Task: estimate the MACE-MPA-0+D3(BJ) (machine-learned potential) result for ordered Sn0.5Ge2Si0.5N4 (Pm) (-0.8% uniaxial strain along [100]).
Answer: energy relative to the unstrained structure 0.316 meV/atom and σ_uniaxial (tensile > 0) -0.986 GPa

Task: estimate the PBE result for Ni3Pd (Cmmm).
Answer: DOS near E_F (about ±0.2 eV) 1.676 states/eV per atom, spin polarization around the Fermi energy -80.15 %, Hill-averaged shear modulus G_H 82.07 GPa, Hill-averaged Young's modulus 214.4 GPa, maximum local spin moment 0.748 μB and ν_VRH 0.306

Q: What does PET-OMAD-S (machine-learned potential) give for InGa3S4 (P3m1) (remark: doubtful: it includes the strain energy of another functional's geometry)?
A: The E_form is -0.60 eV per atom.

Task: estimate the PBE result for ordered Hf0.25Ti0.75O2 (C2/m) (+1% biaxial strain in the (100) plane) (remark: doubtful).
Answer: m_e* 0.92 m₀

Task: estimate the PBEsol result for AgGeN (P63mc).
Answer: E_form 0.14 eV per atom

Q: What does r2SCAN give for Ni3Co4VSi4 (Pm)?
A: The DOS near E_F (about ±0.4 eV) is 0.777 states/eV per atom.

Task: estimate the PBEsol result for NiPdFeMn (P4mm).
Answer: volume 12.5 Å^3/atom

Task: estimate the PBE result for SiGa (I-4m2).
Answer: E_form 0.27 eV per atom

Task: estimate the LDA result for ordered BiTe0.25Se0.75 (R-3m) (+1% biaxial strain in the (0001) plane).
Answer: DOS near E_F (about ±0.2 eV) 0.531 states/eV per atom, energy relative to the unstrained structure 1.491 meV/atom and average in-plane stress (σ_xx + σ_yy)/2 (tensile > 0) 0.884 GPa

Task: estimate the PBE result for ordered SrHf0.5Zr0.5O3 (P4/mmm).
Answer: volume 14.4 Å^3/atom

Q: What does HSE06@PBE give for MgCdZn2O4 (P3m1)?
A: The calculated lowest direct band-gap energy E_dir is 1.367 eV.

Q: What does PET-MAD-S 1.6 (machine-learned potential) give for GeSiCSn (P3m1)?
A: The E_form is 0.42 eV per atom.

Q: What does HSE06@PBE give for ordered In0.5GaAl0.5S3 (R3)?
A: The calculated band-gap energy is 2.14 eV.

Q: What does AM05 give for ZnBeTe2 (P3m1)?
A: The volume is 25.2 Å^3/atom.

Task: estimate the PBE result for PbSi5C6 (P3m1) (-3.6% biaxial strain in the (0001) plane).
Answer: a 3.080 angstrom, unit-cell edge length c 16.04 angstrom, crystallographic density D_x 5.289 g/cc, avg. NN distance r_NN 1.899 angstrom, minimum distance from Pb to its nearest neighbors 2.128 angstrom and longest Pb bond length in the first coordination shell 2.301 angstrom

Q: What does MACE-MPA-0 (machine-learned potential) give for Mg2Zn3O5 (Cm) (+2.4% biaxial strain in the (001) plane)?
A: The volume is 12.5 Å^3/atom.

Q: What does SevenNet-0 (machine-learned potential) give for AlY3O6 (R3)?
A: The volume is 13.1 Å^3/atom.

Q: What does PBE give for laffittite (HgAgAsS3)?
A: The E_form is -0.12 eV per atom.

Q: What does WC give for NiCuIn4 (I422) (remark: doubtful: the k-mesh, or the interpolation on it, may be too coarse)?
A: The DOS near E_F (about ±0.2 eV) is 0.439 states/eV per atom.

Q: What does PET-OMAD-S (machine-learned potential) give for RbCsSiBrI5 (Imm2) (remark: without LO-TO splitting)?
A: The highest-frequency Γ mode without LO–TO splitting is 308 cm^-1.

Q: What does rev-vdW-DF2 give for NiMgN2Cl2 (Amm2)?
A: The volume is 15.7 Å^3/atom.

Task: estimate the r2SCAN result for rutile magnesium fluoride (P42/mnm) (+1.6% uniaxial strain along [110], other dimensions held).
Answer: hole effective mass m_h* harmonically averaged over directions 3.142 m₀

Task: estimate the PBEsol result for VTa3O10 (Cm).
Answer: E_form -2.60 eV per atom

Task: estimate the PBE result for L12 InPt3 (Pm-3m) (remark: doubtful: it includes the strain energy of another functional's geometry).
Answer: E_form -0.33 eV per atom